- orthorhombic MgSiN2, interstitial Na: r²SCAN lattice volume expansion due to a single sodium interstitial 15.6 Å3, change in total magnetic moment of the cell on adding one Na atom 0.00 μ_B
- YTa3N6 (P21/m), interstitial Na: r²SCAN lattice volume expansion due to a single sodium interstitial 22.8 Å3, change in total magnetic moment of the cell on adding one Na atom 0.00 μ_B